## PtPdTe2SeS in Pm, monoclinic, (2+2) SL
GGA-PBEsol results
DOS within ~0.4 eV of E_F: 0.364 states/eV per atom

## Cd4Zn2Se3S3 in Pc, monoclinic, (2+2) SL
revPBE+D3(BJ) results
orientationally averaged effective hole mass (harmonic average): 0.292 m₀

## FeRuCo3Ni3 in P-4m2, tetragonal, (1+1) SL
PET-OMat-S (machine-learned potential) results
bulk modulus: 176 GPa

## Ga4PAsSb2 in Cm, monoclinic
PET-OMat-S (machine-learned potential) results
E_f: -0.21 eV per atom